Formula & Case & Functional & Remark & Transition-state energy relative to the gas-phase reactant [eV] \\
\hline
reaction cyclo[C(CCH)CHCHCHCHCH]* → cyclo[C(CCH)CCHCHCHCH]* + H* on Mo(110) precovered with 10.7 O per nm² & simulation cell of 1.12 nm² in the surface plane & RPBE//rev-vdW-DF2 & the layer has a lower arrangement that the search missed; the layer rearranges into a higher form than its reference, and a lower one may exist; any barrier to entering the layer is left out & -0.53 \\
reaction Ru(PhEt)(chd)* → Ru(PhEt)* + chd* on Ru(0001) precovered with 5.0 O per nm² & 1.59 nm² cell, PhEt: ethylbenzene, chd: 1,3-cyclohexadiene & RPBE//rev-vdW-DF2 & DFT didn't follow the whole path & 4.97 \\
N$_2$H$_4$(ads) → NH$_2$NH(ads) + H(ads) on Ir(111) at a NH precoverage of 7.8 nm⁻² & simulation cell of 1.03 nm² in the surface plane & rev-vdW-DF2 & this method missed its lab check on clean surfaces' barriers; any barrier to entering the layer is left out & 0.12 \\
CH$_3$CH$_2$OH* → CH$_3$CH$_2$O* + H* on Rh(111) precovered with 6.0 Cl/nm² & simulation cell of 1.01 nm² in the surface plane & r²SCAN+rVV10//rev-vdW-DF2 & the same calculation in rev-vdW-DF2 missed its lab check on clean surfaces' barriers; any barrier to entering the layer is left out; the slab's lower magnetic state isn't used & 0.13 \\
elementary step Si$_2$H$_6$* + * → SiH$_3$SiH$_2$* + H* on tetragonal MoSi$_2$(112) with Si termination & - & RPBE//rev-vdW-DF2 & - & 0.68 \\
reaction Cu(acac)2* → Cu(CH3C(O)CHC(CH2)O)(acac)* + H* on Al-terminated θ-CuAl2(001) precovered with 3.8 CH3 per nm² & 1.83 nm² cell, acac: acetylacetonate & rev-vdW-DF2 & this method missed its lab check on clean surfaces' barriers; the surface itself rearranges; the search may have missed a lower arrangement of the layer & -3.54 \\